{"compound": "rhombohedral As1 O3 Sc1", "space_group": "R3m", "method": "r2SCAN", "calculated density [g/cm3]": 3.837, "avg. NN distance rNN [Å]": 1.850, "cell parameter a [Å]": 5.748, "c [Å]": 7.619, "⟨dNN⟩ (Sc site, 6-fold coordination) [Å]": 2.141}
{"compound": "cubic Ag3 P1 Se4", "space_group": "P-43m", "method": "r2SCAN", "calculated density [g/cm3]": 5.509, "avg. NN distance rNN [Å]": 2.398, "cell parameter a [Å]": 5.868, "⟨dNN⟩ (P site, 4-fold coordination) [Å]": 2.243}
{"compound": "tetragonal Be1 Mg3 S4", "space_group": "I-42m", "method": "HSE06", "calculated density [g/cm3]": 2.148, "avg. NN distance rNN [Å]": 2.256, "cell parameter a [Å]": 5.479, "c [Å]": 10.83, "⟨dNN⟩ (Mg site, 4-fold coordination) [Å]": 2.445}
{"compound": "Sc4SSe5", "space_group": "C2/m", "method": "r2SCAN", "calculated density [g/cm3]": 4.234, "avg. NN distance rNN [Å]": 2.630, "cell parameter a [Å]": 16.61, "cell parameter along the b axis [Å]": 3.817, "c [Å]": 7.737, "lattice angle β of the conventional cell [deg]": 104.0}
{"compound": "Hg3Mg2Se5", "space_group": "R3m", "method": "r2SCAN", "calculated density [g/cm3]": 6.146, "avg. NN distance rNN [Å]": 2.624, "cell parameter a [Å]": 4.313, "c [Å]": 52.60, "⟨dNN⟩ (Mg site, 4-fold coordination) [Å]": 2.598}
{"compound": "Ac4N2TeSeI2", "space_group": "Cm", "method": "r2SCAN", "calculated density [g/cm3]": 6.890, "avg. NN distance rNN [Å]": 2.835, "cell parameter a [Å]": 17.11, "cell parameter along the b axis [Å]": 4.336, "c [Å]": 10.05, "lattice angle β of the conventional cell [deg]": 115.5}
{"compound": "tetragonal Al4 As4 Ga1 P1", "space_group": "I-4m2", "method": "r2SCAN", "calculated density [g/cm3]": 3.778, "avg. NN distance rNN [Å]": 2.433, "cell parameter a [Å]": 3.985, "c [Å]": 28.14, "⟨dNN⟩ (P site, 4-fold coordination) [Å]": 2.396}
{"compound": "Sr2PdCuP2", "space_group": "P-6m2", "method": "PBEsol", "calculated density [g/cm3]": 5.419, "avg. NN distance rNN [Å]": 2.634, "cell parameter a [Å]": 4.077, "c [Å]": 8.666, "⟨dNN⟩ (Sr site, 12-fold coordination) [Å]": 3.199}
{"compound": "hexagonal Cu2 In3 Pd1 Y3", "space_group": "P-62m", "method": "r2SCAN", "calculated density [g/cm3]": 7.327, "avg. NN distance rNN [Å]": 2.860, "cell parameter a [Å]": 7.585, "c [Å]": 3.843, "Cu–neighbour distance averaged over the 9 closest atoms [Å]": 2.942, "Pd–neighbour distance averaged over the 9 closest atoms [Å]": 2.877}
{"compound": "trigonal Cl1 Cs1 O6 Pd1", "space_group": "P312", "method": "HSE06", "calculated density [g/cm3]": 4.493, "avg. NN distance rNN [Å]": 1.844, "cell parameter a [Å]": 4.840, "c [Å]": 6.754, "⟨dNN⟩ (Cl site, 6-fold coordination) [Å]": 1.659}
{"compound": "hexagonal Pt1 Si1 V1", "space_group": "P63/mmc", "method": "r2SCAN", "calculated density [g/cm3]": 10.61, "avg. NN distance rNN [Å]": 2.553, "cell parameter a [Å]": 4.205, "c [Å]": 5.604, "⟨dNN⟩ (Pt site, 7-fold coordination) [Å]": 2.642}
{"compound": "tetragonal Ag1 La1 Mg1 Si2", "space_group": "I-4m2", "method": "r2SCAN", "calculated density [g/cm3]": 5.323, "avg. NN distance rNN [Å]": 2.664, "cell parameter a [Å]": 4.312, "c [Å]": 10.98, "⟨dNN⟩ (Ag site, 4-fold coordination) [Å]": 2.664}